{"compound": "GaN(10-10) surface without adsorbates", "system": "reaction NH3(g) → NH2* + H* (dissociative adsorption; NH2 goes to the Ga atom and H to the N atom) at two top atoms that surface each other across a trough (bare Ga and bare N), 1.32 nm² slab cell", "method": "r²SCAN+rVV10", "TS distance between the N and Ga atoms that become bonded [Å]": 1.97, "TS distance between the H and N atoms that become bonded [Å]": 1.29, "TS bond length of the N–H bond that is cleaved [Å]": 1.33, "lower bound on the magnitude of the imaginary frequency at the transition state [cm⁻¹]": 1103}
{"compound": "adsorbate-free GaN(10-10) with one Al incorporated in the top layer at the closest like site not bonded to the reaction center", "system": "reaction NH3(g) → NH2* + H* (dissociative adsorption; NH2 goes to the Ga atom and H to the N atom) at two bonded surface atoms (bare Ga and bare N), 1.32 nm² slab cell", "method": "r²SCAN+rVV10", "TS distance between the N and Ga atoms that become bonded [Å]": 1.98, "TS distance between the H and N atoms that become bonded [Å]": 1.40, "TS bond length of the N–H bond that is cleaved [Å]": 1.27, "lower bound on the magnitude of the imaginary frequency at the transition state [cm⁻¹]": 1375}